compound	space group	case	method	remark	heat of formation [eV/atom]
orthorhombic Co5Cu2	Immm, #71	-	DFT (PBEsol)	-	0.11
Pb2Zn2S3Te	R3m	-	MS1	doubtful: it includes the strain energy of another functional's geometry	-0.43
tetragonal Ni5Al4Ge	P4/mmm, #123	-	MS-B86bl	-	-0.59
BaSrHgSn	F-43m	-	r2SCAN meta-GGA	-	-0.75
tetragonal Zr2CoPtCu2Al2	P-4m2, #115	-	r2SCAN meta-GGA	-	-0.58
Hf3Zr3FeSb2	P-62m	-	r²SCAN+rVV10	-	-0.54
monoclinic Ag2Al2GeO6	C2/m, #12	-	RPA@r²SCAN	doubtful: it includes the strain energy of another functional's geometry	-2.04
orthorhombic Zr4CN3	Cmmm, #65	-	r2SCAN meta-GGA	-	-1.80
hexagonal MgAl2P2	P63/mmc, #194	-	HSE06 hybrid DFT	-	-0.55
trigonal TaSn3S2Se6	P3m1, #156	-	revTPSS	doubtful: it includes the strain energy of another functional's geometry	-0.51
hexagonal Ti3VC2P2	P-6m2, #187	P-6m2 chemical order, 20% hetero-pairs	HSE06 hybrid DFT	doubtful: it includes the strain energy of another functional's geometry	-1.09
cubic LaRuZn4	F-43m, #216	-	MS2	-	-0.18
W2Ru2Cu3Ni	Cm	-	r²SCAN-L	doubtful: it includes the strain energy of another functional's geometry	0.22
Fe6IrGa	R-3m	-	PET-OMat-S (machine-learned potential)	-	-0.06
ZrPd2In5	I4/mmm	-	RPA@r²SCAN	doubtful: it includes the strain energy of another functional's geometry	-0.46
orthorhombic CdNiO2	Pmmm, #47	-	r2SCAN meta-GGA	-	-1.02